Computed values

- OH-terminated α-cristobalite SiO2(101) with 4.9 single Si-OH groups per nm², band of the Si-O stretch of O bonded to Hf and Si (mixed with the Hf-O stretch of O bonded to Hf and Si; one mode per cell) at the reacting site before the step Hf-O-H* + SiH3(NiPr2) → Hf-O-SiH3* + HNiPr2 (earlier: HfCl4 binds at O-H and loses Cl as HCl, then H2O replaces the grafted group's Cl with OH, releasing HCl (three times)), 1.6 nm² cell: rev-vdW-DF2 (remark: not checked against measurements) infrared band strength per cell for out-of-plane polarisation 350 km/mol
- glassy InGaZnO4, O atom (bonded to 2 In and 2 Ga; 2.71 Å from the defect) at an O vacancy (charge 0; the missing O was bonded to 3 In and 1 Zn; nearest metals In at 1.5 Å, In at 2.0 Å, In at 2.4 Å, Zn at 2.5 Å and Zn at 3.1 Å): HSE06 on r2SCAN geometries (remark: such values missed their lab check; a learned potential made the glass) C_Q (e²qQ/h) of ¹⁷O 2.19 MHz
- non-crystalline In-Ga oxide of metal composition In:Ga = 2:1, Ga atom (bonded to 4 O; 2.51 Å from the defect) at an O vacancy holding one H (charge +1; as H on metal; the missing O was bonded to 1 In and 2 Ga; nearest metals Ga at 2.1 Å, Ga at 2.5 Å, In at 3.1 Å, Ga at 3.2 Å and Ga at 3.6 Å): DFT (r2SCAN) (remark: not checked against measurements; a learned potential made the glass; without the cell's charged background, about 0.2 eV higher per unit of positive charge; with the core hole its sign may differ) initial-state ΔBE(Ga 1s) vs. the Ga mean in the defect-free film 0.41 eV, defect-induced initial-state shift in the Ga 1s binding energy of the same atom 0.46 eV
- baddeleyite-type hafnium oxide, interstitial carbon, charge -1, spin 1/2, about C1 symmetry, nucleus: O with 4 Hf at 2.15 to 2.27 Å, 2.68 Å from the atom with the most spin: PBEsol on HSE06 geometries (remark: this charge is never the stable one) isotropic ¹⁷O hyperfine constant A_iso -22.9 MHz, anisotropic ¹⁷O hyperfine coupling constant b (A∥ = a + 2b) -7.33 MHz, ¹⁷O quadrupolar coupling constant C_Q 0.74 MHz, N↑ − N↓ in the atom's Voronoi cell 0.053 electrons